Simulation summary

When PZO [P4mm] (+1.5% biaxial strain in the (001) plane) is calculated with PBEsol (remark: without LO-TO splitting), the highest zone-center phonon frequency is 543 cm-1. When paraelectric LN is calculated with HSE06@PBE, the computed band gap is 4.56 eV. In the lab, LiNbO3 (R3c) shows a band gap of 4.19 eV (ultraviolet reflectivity). When Ruddlesden-Popper strontium orthostannate [I4/mmm] (-1% biaxial strain in the (100) plane) is calculated with PBEsol, the mean electron effective mass is 0.36 m_e. We ran PBEsol on Hf2SrBaO6 [I-42m] and found that its mean electron effective mass is 0.63 m_e. We ran LDA on Sn2C3Si3 [Cm] (+2.25% uniaxial strain along [001]) and found that its volume is 14.8 Å³/atom. When Sn2ZrTiO6 [Pmm2] is calculated with r²SCAN, the volume is 13.8 Å³/atom. We ran PBEsol on B6N5P [R3] (-3.6% biaxial strain in the (0001) plane) and found that its lowest optical phonon at the zone centre (negative if imaginary) is 379.0 cm⁻¹, its mean electronic relative permittivity is 5.703, its long-wavelength refractive index (mean over directions) is 2.388 and its birefringence (extraordinary less ordinary index) is 0.104. When SnBi [Fm-3m] (-1% uniaxial strain along [110]) is calculated with PET-OMAD-S (machine-learned potential), the energy relative to the unstrained cell is 0.390 meV/atom and the uniaxial stress, positive in tension is -0.397 GPa.